PBEsol (partly with r2SCAN force constants) + T-matrix gives a tungsten-on-germanium substitution in argutite (germanium(IV) oxide) (defect charge of +2) (remark: not checked against measurements; the defect's scattering is probably a little low; a charged defect's resonance can depend on the cell's size; rough, as a distortion around the defect is nearly unstable) a minimum resonant phonon-scattering frequency, sharp or broad, from the phase shifts δ(ω) of 1.1 THz.